DFT results

reaction Ti(C6H6)2(g) + 2/3 Si3H8(g) → TiSi2(s) + C6H6(g) + 3 C2H2(g) + 8/3 H2(g); r2SCAN+rVV10//rev-vdW-DF2 (remark: this method missed its lab check, putting depositions too far uphill); electronic reaction energy: 5.52 eV; reaction free energy with each gas at 1 bar (200 °C): 1.90 eV; reaction free energy with each gas at 1 bar (300 °C): 1.22 eV; reaction free energy with each gas at 1 bar (400 °C): 0.54 eV
reaction Ir(hfac)(CO)2(g) + 5/2 N2H4(g) → Ir(s) + 2 CO2(g) + 5 HCN(g) + 6 HF(g), hfac: hexafluoroacetylacetonate; RPBE//rev-vdW-DF2 (remark: this method missed its lab check, putting depositions too far uphill); electronic reaction energy: -0.57 eV; reaction free energy with each gas at 1 bar (200 °C): -8.25 eV; reaction free energy with each gas at 1 bar (300 °C): -9.68 eV; reaction free energy with each gas at 1 bar (400 °C): -11.11 eV
reaction 2/3 Al(CH3)3(g) + MoO2I2(g) → Mo(s) + 2/3 AlI3(g) + 2 CO(g) + 3 H2(g); rev-vdW-DF2 (remark: this method missed its lab check, putting depositions too far uphill); electronic reaction energy: 2.93 eV; reaction free energy with each gas at 1 bar (200 °C): 0.07 eV; reaction free energy with each gas at 1 bar (300 °C): -0.40 eV; reaction free energy with each gas at 1 bar (400 °C): -0.88 eV
reaction Cu(dmap)2(g) + [AlI3]2(g) + 3 H2(g) → CuAl2(s) + Hdmap(g) + CH3N(CH3)CH2C(CH3)O(g) + 6 HI(g), Hdmap: 1-dimethylamino-2-propanol, dmap: 1-dimethylamino-2-propoxide; RPBE//rev-vdW-DF2 (remark: this method missed its lab check, putting depositions too far uphill); electronic reaction energy: 4.44 eV; reaction free energy with each gas at 1 bar (200 °C): 1.66 eV; reaction free energy with each gas at 1 bar (300 °C): 1.14 eV; reaction free energy with each gas at 1 bar (400 °C): 0.62 eV
reaction MoOCl4(g) + Si2Cl6(g) + 6 H2(g) → MoSi2(s) + 10 HCl(g) + H2O(g); rev-vdW-DF2 (remark: this method missed its lab check, putting depositions too far uphill); electronic reaction energy: 3.73 eV; reaction free energy with each gas at 1 bar (200 °C): 1.68 eV; reaction free energy with each gas at 1 bar (300 °C): 1.22 eV; reaction free energy with each gas at 1 bar (400 °C): 0.77 eV
reaction 5 Mo(C6H6)2(g) + 3 SiH3CH3(g) → Mo5Si3(s) + 21/2 C6H6(g) + 15/2 H2(g); r2SCAN+rVV10//rev-vdW-DF2 (remark: this method missed its lab check, putting depositions too far uphill); electronic reaction energy: -8.25 eV; reaction free energy with each gas at 1 bar (200 °C): -15.02 eV; reaction free energy with each gas at 1 bar (300 °C): -16.29 eV; reaction free energy with each gas at 1 bar (400 °C): -17.58 eV
reaction Ni(CH2CHCH2)Cp(g) + 4 SiH2I2(g) → NiSi2(s) + CpH(g) + 2 SiI4(g) + 3/2 C2H2(g) + 9/2 H2(g); rev-vdW-DF2 (remark: this method missed its lab check, putting depositions too far uphill); electronic reaction energy: 1.52 eV; reaction free energy with each gas at 1 bar (200 °C): -0.86 eV; reaction free energy with each gas at 1 bar (300 °C): -1.29 eV; reaction free energy with each gas at 1 bar (400 °C): -1.72 eV
reaction Ti(C6H6)2(g) + 6 Al(CH3)2Cl(g) + 9/2 H2(g) → Al3Ti(s) + 3 Al(CH3)Cl2(g) + 2 C6H6(g) + 9 CH4(g); r2SCAN+rVV10//rev-vdW-DF2 (remark: this method missed its lab check, putting depositions too far uphill); electronic reaction energy: -7.53 eV; reaction free energy with each gas at 1 bar (200 °C): -7.25 eV; reaction free energy with each gas at 1 bar (300 °C): -7.34 eV; reaction free energy with each gas at 1 bar (400 °C): -7.41 eV
the reaction Pt(CH3)2(cod)(g) + 6 H2(g) → Pt(s) + 5/2 C2H4(g) + 5 CH4(g), cod: 1,5-cyclooctadiene; RPBE//rev-vdW-DF2 (remark: this method missed its lab check, putting depositions too far uphill); electronic reaction energy: -5.19 eV; reaction free energy with each gas at 1 bar (200 °C): -5.62 eV; reaction free energy with each gas at 1 bar (300 °C): -5.84 eV; reaction free energy with each gas at 1 bar (400 °C): -6.05 eV
the reaction Ni(acac)2(g) → Ni(s) + 3 C2H4(g) + 4 CO(g) + H2(g), acac: acetylacetonate; RPBE//rev-vdW-DF2 (remark: this method missed its lab check, putting depositions too far uphill); electronic reaction energy: 5.30 eV; reaction free energy with each gas at 1 bar (200 °C): -0.63 eV; reaction free energy with each gas at 1 bar (300 °C): -1.72 eV; reaction free energy with each gas at 1 bar (400 °C): -2.79 eV
overall reaction HfI4(g) + 2 SiH4(g) = HfSi2(s) + 2 H2(g) + 4 HI(g); optB88-vdW//rev-vdW-DF2 (remark: this method missed its lab check, putting depositions too far uphill); electronic reaction energy: 3.42 eV; reaction free energy with each gas at 1 bar (200 °C): 1.60 eV; reaction free energy with each gas at 1 bar (300 °C): 1.27 eV; reaction free energy with each gas at 1 bar (400 °C): 0.93 eV
reaction 2 MoCl4(g) + 2 N2H4(g) → Mo2N(s) + 3/2 N2(g) + 8 HCl(g); r2SCAN+rVV10//rev-vdW-DF2 (remark: this method missed its lab check, putting depositions too far uphill); electronic reaction energy: 0.43 eV; reaction free energy with each gas at 1 bar (200 °C): -3.69 eV; reaction free energy with each gas at 1 bar (300 °C): -4.35 eV; reaction free energy with each gas at 1 bar (400 °C): -5.03 eV
reaction 2 Ni(acac)2(g) + 7 Al(CH3)3(g) + 13/2 H2(g) → Ni2Al3(s) + 4 Al(acac)(CH3)2(g) + 13 CH4(g), acac: acetylacetonate; r2SCAN+rVV10//rev-vdW-DF2 (remark: this method missed its lab check, putting depositions too far uphill); electronic reaction energy: -21.74 eV; reaction free energy with each gas at 1 bar (200 °C): -19.99 eV; reaction free energy with each gas at 1 bar (300 °C): -19.87 eV; reaction free energy with each gas at 1 bar (400 °C): -19.71 eV
the reaction ZrBr4(g) + 4 SiH3CH3(g) → ZrSi2(s) + 2 SiBr2(g) + 4 H2(g) + 4 CH4(g); r2SCAN+rVV10//rev-vdW-DF2 (remark: this method missed its lab check, putting depositions too far uphill); electronic reaction energy: 2.57 eV; reaction free energy with each gas at 1 bar (200 °C): -0.08 eV; reaction free energy with each gas at 1 bar (300 °C): -0.63 eV; reaction free energy with each gas at 1 bar (400 °C): -1.17 eV
the reaction NbH3Cp2(g) + 2 SiHCl3(g) + 3/2 H2(g) → NbSi2(s) + 2 CpH(g) + 6 HCl(g); optB88-vdW//rev-vdW-DF2 (remark: this method missed its lab check, putting depositions too far uphill); electronic reaction energy: 4.55 eV; reaction free energy with each gas at 1 bar (200 °C): 2.14 eV; reaction free energy with each gas at 1 bar (300 °C): 1.63 eV; reaction free energy with each gas at 1 bar (400 °C): 1.14 eV
reaction Ru(EtCp)2(g) + AlH3(N(CH3)3)(g) → RuAl(s) + 3/2 CH3CCH(g) + 23/4 C2H4(g) + HCN(g); rev-vdW-DF2 (remark: this method missed its lab check, putting depositions too far uphill); electronic reaction energy: 6.02 eV; reaction free energy with each gas at 1 bar (200 °C): 0.50 eV; reaction free energy with each gas at 1 bar (300 °C): -0.57 eV; reaction free energy with each gas at 1 bar (400 °C): -1.63 eV
the reaction Rh(EtCp)(chd)(g) + 17/2 H2(g) → Rh(s) + C6H6(g) + 7 CH4(g), chd: 1,3-cyclohexadiene; r2SCAN+rVV10//rev-vdW-DF2 (remark: this method missed its lab check, putting depositions too far uphill); electronic reaction energy: -8.13 eV; reaction free energy with each gas at 1 bar (200 °C): -6.65 eV; reaction free energy with each gas at 1 bar (300 °C): -6.58 eV; reaction free energy with each gas at 1 bar (400 °C): -6.48 eV
reaction W(C6H6)2(g) + 15/2 O2(g) → W(s) + C6H6(g) + 6 CO2(g) + 3 H2O(g); r2SCAN+rVV10//rev-vdW-DF2 (remark: this method missed its lab check, putting depositions too far uphill); electronic reaction energy: -33.16 eV; reaction free energy with each gas at 1 bar (200 °C): -33.89 eV; reaction free energy with each gas at 1 bar (300 °C): -34.09 eV; reaction free energy with each gas at 1 bar (400 °C): -34.29 eV
reaction Ni(iPr-dad)2(g) + 1/2 [Al(N(CH3)2)3]2(g) → NiAl(s) + 2 iPr-dad(g) + 3/2 HN(CH3)2(g) + 3/2 CH3NCH2(g), iPr-dad: 1,4-diisopropyl-1,4-diazabutadiene; rev-vdW-DF2 (remark: this method missed its lab check, putting depositions too far uphill); electronic reaction energy: 2.99 eV; reaction free energy with each gas at 1 bar (200 °C): -0.38 eV; reaction free energy with each gas at 1 bar (300 °C): -1.03 eV; reaction free energy with each gas at 1 bar (400 °C): -1.67 eV
the reaction CoCp2(g) + 2 SiH4(g) → CoSi2(s) + 5 C2H2(g) + 4 H2(g); rev-vdW-DF2 (remark: this method missed its lab check, putting depositions too far uphill); electronic reaction energy: 8.35 eV; reaction free energy with each gas at 1 bar (200 °C): 3.71 eV; reaction free energy with each gas at 1 bar (300 °C): 2.86 eV; reaction free energy with each gas at 1 bar (400 °C): 1.98 eV
reaction TiCl4(g) + 2 (CH3)3CNH2(g) → TiN(s) + CH3C(CH2)CH3(g) + CH3C(CH3)NH(g) + CH3(g) + 4 HCl(g); RPBE//rev-vdW-DF2 (remark: this method missed its lab check, putting depositions too far uphill); electronic reaction energy: 5.31 eV; reaction free energy with each gas at 1 bar (200 °C): 1.85 eV; reaction free energy with each gas at 1 bar (300 °C): 1.27 eV; reaction free energy with each gas at 1 bar (400 °C): 0.68 eV
the reaction Ru(dmbd)(CO)3(g) + 5/4 CH3OH(g) → Ru(s) + 5/4 dmbd(g) + 3/2 CO2(g) + 5/4 HCHO(g), dmbd: 2,3-dimethylbutadiene; r2SCAN+rVV10//rev-vdW-DF2 (remark: this method missed its lab check, putting depositions too far uphill); electronic reaction energy: 0.65 eV; reaction free energy with each gas at 1 bar (200 °C): -0.52 eV; reaction free energy with each gas at 1 bar (300 °C): -0.73 eV; reaction free energy with each gas at 1 bar (400 °C): -0.94 eV
reaction CoCp2(g) + CH3CH(CH3)OH(g) → Co(s) + 2 CpH(g) + CH3C(CH3)O(g); optB88-vdW//rev-vdW-DF2 (remark: this method missed its lab check, putting depositions too far uphill); electronic reaction energy: 0.29 eV; reaction free energy with each gas at 1 bar (200 °C): -0.64 eV; reaction free energy with each gas at 1 bar (300 °C): -0.81 eV; reaction free energy with each gas at 1 bar (400 °C): -0.98 eV
reaction 116/5 Ti5Si3(s) + Ti(CH3CH(CH3)O)4(g) → 87/5 Ti5Si4(s) + 14 TiH2(s) + 12 TiC(s) + 4 TiO(s); RPBE//rev-vdW-DF2 (remark: this method missed its lab check, putting depositions too far uphill); electronic reaction energy: -17.06 eV; reaction free energy with each gas at 1 bar (200 °C): -15.57 eV; reaction free energy with each gas at 1 bar (300 °C): -14.77 eV; reaction free energy with each gas at 1 bar (400 °C): -13.95 eV
reaction 4 Ti(CH3)Cl3(g) → Ti(s) + 3 TiCl4(g) + 4 CH3(g); RPBE//rev-vdW-DF2 (remark: this method missed its lab check, putting depositions too far uphill); electronic reaction energy: 6.77 eV; reaction free energy with each gas at 1 bar (200 °C): 4.70 eV; reaction free energy with each gas at 1 bar (300 °C): 4.33 eV; reaction free energy with each gas at 1 bar (400 °C): 3.96 eV
reaction 13/2 [Al(N(CH3)2)3]2(g) + 12 Ti(CH3)Cl3(g) → Ti3Al(s) + 12 Al(N(CH3)2)2(CH3)(g) + 9 TiCl4(g) + 15 CH3NCH2(g) + 15/2 H2(g); rev-vdW-DF2 (remark: this method missed its lab check, putting depositions too far uphill); electronic reaction energy: 32.02 eV; reaction free energy with each gas at 1 bar (200 °C): 9.43 eV; reaction free energy with each gas at 1 bar (300 °C): 5.33 eV; reaction free energy with each gas at 1 bar (400 °C): 1.25 eV
the reaction 5 Ti(CH3)Cl3(g) + 21/2 SiH3CH3(g) → Ti5Si3(s) + 15/2 SiH2Cl2(g) + 1/2 H2(g) + 31/2 CH4(g); r2SCAN+rVV10//rev-vdW-DF2 (remark: this method missed its lab check, putting depositions too far uphill); electronic reaction energy: -6.61 eV; reaction free energy with each gas at 1 bar (200 °C): -8.92 eV; reaction free energy with each gas at 1 bar (300 °C): -9.58 eV; reaction free energy with each gas at 1 bar (400 °C): -10.22 eV
reaction Ni(EtCp)2(g) + 3 Al(N(CH3)2)3(g) → NiAl3(s) + 23/2 C2H2(g) + 9 HCN(g) + 20 H2(g); r2SCAN+rVV10//rev-vdW-DF2 (remark: this method missed its lab check, putting depositions too far uphill); electronic reaction energy: 53.32 eV; reaction free energy with each gas at 1 bar (200 °C): 22.50 eV; reaction free energy with each gas at 1 bar (300 °C): 17.29 eV; reaction free energy with each gas at 1 bar (400 °C): 12.04 eV
reaction 68/5 Ti5Si3(s) + Ti(C6H6)2(g) → 51/5 Ti5Si4(s) + 6 TiH2(s) + 12 TiC(s); r2SCAN+rVV10//rev-vdW-DF2 (remark: this method missed its lab check, putting depositions too far uphill); electronic reaction energy: -22.69 eV; reaction free energy with each gas at 1 bar (200 °C): -21.65 eV; reaction free energy with each gas at 1 bar (300 °C): -21.21 eV; reaction free energy with each gas at 1 bar (400 °C): -20.75 eV
reaction Ti(CH3CH(CH3)O)4(g) + 1/2 [AlI3]2(g) + 3/2 H2(g) → TiAl(s) + 2 CH3CH(CH3)OH(g) + 2 CH3C(CH3)O(g) + 3 HI(g); RPBE//rev-vdW-DF2 (remark: this method missed its lab check, putting depositions too far uphill); electronic reaction energy: 6.97 eV; reaction free energy with each gas at 1 bar (200 °C): 3.58 eV; reaction free energy with each gas at 1 bar (300 °C): 2.94 eV; reaction free energy with each gas at 1 bar (400 °C): 2.31 eV
reaction 5 W(s) + W(CH3)6(g) → 6 WC(s) + 9 H2(g); rev-vdW-DF2 (remark: this method missed its lab check, putting depositions too far uphill); electronic reaction energy: -3.92 eV; reaction free energy with each gas at 1 bar (200 °C): -9.65 eV; reaction free energy with each gas at 1 bar (300 °C): -10.49 eV; reaction free energy with each gas at 1 bar (400 °C): -11.33 eV
the reaction 1/4 [CuCl]4(g) + 1/4 B2H6(g) → Cu(s) + 1/2 BHCl2(g) + 1/2 H2(g); RPBE//rev-vdW-DF2 (remark: this method missed its lab check, putting depositions too far uphill); electronic reaction energy: -0.25 eV; reaction free energy with each gas at 1 bar (200 °C): -0.56 eV; reaction free energy with each gas at 1 bar (300 °C): -0.61 eV; reaction free energy with each gas at 1 bar (400 °C): -0.67 eV